DFT results

cubic Sr$_{3}$WO$_{6}$ in Fm-3m, cubic, in the Ba$_{3}$WO$_{6}$ lattice by r²SCAN (remark: doubtful) → m$_{h}$* (harmonic average over directions) 2.029 mₑ